PBE predicts that the (100) surface of NaCuO2 (space group C2/m) (8.6 Å film) has an ionization potential (IP) of 5.4 eV.

PBE+D3 gives a sheet of γ-indium sulfide (space group P3̄m1, No. 164) (2 monolayers) an ionization potential (IP) of 6.8 eV.

RPBE predicts that the (10-10) surface of wurtzite GaN (space group P63mc) (5.5 Å film) has an ionization potential (IP) of 5.6 eV. Measurements on GaN (P63mc) find an ionisation energy of 7.5 eV (p-type; sum of electron affinity and band gap).

vdW-DF-cx predicts that a sheet of molybdite (molybdenum trioxide) (2 monolayers) has an ionization potential (IP) of 8.3 eV. Experiment gives MoO3 (Pnma) an ionisation energy of 9.5 eV.

PBE gives a (100) slab of R-niobium pentoxide (space group C2/m, No. 12) (6.5 Å thick film) an ionization potential (IP) of 5.9 eV. Experimentally, Nb2O5 (phase not stated) has an ionisation energy of 7.79 eV.

rev-vdW-DF2 gives a sheet of boron nitride (space group Fmm2, No. 42) (1L) an ionization potential (IP) of 6.0 eV.

PBEsol gives the (110) surface of InAlN2 (space group I-42d) (5.0 Å film) an ionization potential (IP) of 5.1 eV.

LDA gives a (100) slab of Bi1 Na3 O4 (space group I4̄2m, No. 121) (10.5 Å thick film) an ionization potential (IP) of 5.8 eV.

HSEsol gives a (0001) slab of β-silicon nitride (7.3 Å thick film) an ionization potential (IP) of 6.7 eV.

HSE06 predicts that the (11-20) surface of InBNP (space group R3m) (8.5 Å film) has an ionization potential (IP) of 5.2 eV.

HSE03 gives a (100) slab of N2 Sn1 Sr1 (space group P4/nmm, No. 129) (4.0 Å thick film) an ionization potential (IP) of 3.9 eV.

PBE+D3 gives the (010) surface of LiInSe2 (space group Pna21) (4.3 Å film) an ionization potential (IP) of 6.1 eV.

r2SCAN gives the (11-20) surface of Pb2SeTe (space group R-3m) (4.4 Å film) an ionization potential (IP) of 4.9 eV.

LDA gives a (112̄0) slab of Cd2 Te3 Zn1 (space group P3m1, No. 156) (9.2 Å thick film) an ionization potential (IP) of 5.5 eV.

r2SCAN gives a (0001) slab of alpha-quartz silica (5.4 Å thick film) an ionization potential (IP) of 8.6 eV. Experiment gives SiO2 (amorphous) an ionisation energy of 9.4 eV.

HSE06 gives the (11-20) surface of CdHgS2 (space group P3m1) (8.3 Å film) an ionization potential (IP) of 6.5 eV.